Crystal	Case	Method	Remark	Quadrupole coupling C_Q of ¹⁷O [MHz]	Field-gradient asymmetry η
amorphous InGaZnO₄	O atom (bonded to 1 In and 2 Ga at 1.86 to 2.16 Å), defect-free, quenched sample 6	r2SCAN	such values missed their lab check; a learned potential made the glass	5.72	0.48